Simulation summary

With r²SCAN+U, we obtain for CoRb₃O₃ [P6₃/m, hexagonal] a valence band effective density of states Nv at 300 K of 2e+21 cm⁻³, a splitting between the top valence band and the next same-spin band of 0.00 eV and a depth of the opposite-spin valence-band top below the VBM of 0.64 eV.
Calculations on GdKFr₂F₆ [P-1, triclinic] with r²SCAN yield a valence band effective density of states Nv at 300 K of 2.6e+21 cm⁻³, a splitting between the top valence band and the next same-spin band of 0.00 eV and a depth of the opposite-spin valence-band top below the VBM of 0.91 eV.
With r²SCAN+U, we obtain for MoMnBaO₆ [P312, trigonal] a valence band effective density of states Nv at 300 K of 1.2e+20 cm⁻³, a splitting between the top valence band and the next same-spin band of 0.29 eV and a depth of the opposite-spin valence-band top below the VBM of 0.17 eV.
Calculations on Cu₃Mg₃As₄O₁₆ [P2₁/c, monoclinic] with r²SCAN yield a valence band effective density of states Nv at 300 K of 6.5e+20 cm⁻³, a splitting between the top valence band and the next same-spin band of 0.00 eV and a depth of the opposite-spin valence-band top below the VBM of 0.32 eV.
Calculations on CuRb₂Cl₄ [Cmce, orthorhombic] with r²SCAN+rVV10 yield a valence band effective density of states Nv at 300 K of 3.9e+19 cm⁻³, a splitting between the top valence band and the next same-spin band of 0.37 eV and a depth of the opposite-spin valence-band top below the VBM of 0.46 eV.
With r²SCAN+rVV10, we obtain for Np₃Tl₃GeS₈ [R-3m, rhombohedral] a valence band effective density of states Nv at 300 K of 1.4e+20 cm⁻³, a splitting between the top valence band and the next same-spin band of 0.00 eV and a depth of the opposite-spin valence-band top below the VBM of 0.53 eV.
Calculations on Cs₂EuC₂O₆ [R-3m, rhombohedral] with r²SCAN yield a valence band effective density of states Nv at 300 K of 2.8e+21 cm⁻³ and a splitting between the top valence band and the next same-spin band of 0.00 eV.
Calculations on VZnO₃ [P-1, triclinic] with r²SCAN+U yield a valence band effective density of states Nv at 300 K of 7.1e+20 cm⁻³, a splitting between the top valence band and the next same-spin band of 0.06 eV and a depth of the opposite-spin valence-band top below the VBM of 1.44 eV.
Calculations on BaO₄ [P2₁/c, monoclinic] with r²SCAN yield a valence band effective density of states Nv at 300 K of 3.3e+20 cm⁻³, a splitting between the top valence band and the next same-spin band of 0.00 eV and a depth of the opposite-spin valence-band top below the VBM of 0.50 eV.
With r²SCAN+U+rVV10, we obtain for (NH4)2Fe3(P2O7)2·2H2O [P21/c] a valence band effective density of states Nv at 300 K of 1.6e+21 cm⁻³ and a splitting between the top valence band and the next same-spin band of 0.02 eV.
With r²SCAN, we obtain for PuGdO₄ [I4₁/amd, tetragonal] a valence band effective density of states Nv at 300 K of 1.8e+19 cm⁻³, a splitting between the top valence band and the next same-spin band of 0.17 eV and a depth of the opposite-spin valence-band top below the VBM of 0.74 eV.
With r²SCAN+U, we obtain for VCrGa₂O₆ [R3, rhombohedral] a valence band effective density of states Nv at 300 K of 9.9e+20 cm⁻³, a splitting between the top valence band and the next same-spin band of 0.00 eV and a depth of the opposite-spin valence-band top below the VBM of 2.15 eV.
Calculations on Cr₂PdSrO₈ [P-3, trigonal] with r²SCAN yield a valence band effective density of states Nv at 300 K of 3.3e+20 cm⁻³, a splitting between the top valence band and the next same-spin band of 0.00 eV and a depth of the opposite-spin valence-band top below the VBM of 0.62 eV.
With r²SCAN+U, we obtain for NiSbO₄ [Imma, orthorhombic] a valence band effective density of states Nv at 300 K of 3.7e+19 cm⁻³, a splitting between the top valence band and the next same-spin band of 0.05 eV and a depth of the opposite-spin valence-band top below the VBM of 0.65 eV.
With r²SCAN, we obtain for SrLaO₄ [Cm, monoclinic] a valence band effective density of states Nv at 300 K of 8.9e+19 cm⁻³, a splitting between the top valence band and the next same-spin band of 0.29 eV and a depth of the opposite-spin valence-band top below the VBM of 0.22 eV.
Calculations on Nb₂Eu₂O₇ [C2/m, monoclinic] with r²SCAN yield a valence band effective density of states Nv at 300 K of 1.1e+21 cm⁻³ and a splitting between the top valence band and the next same-spin band of 0.00 eV.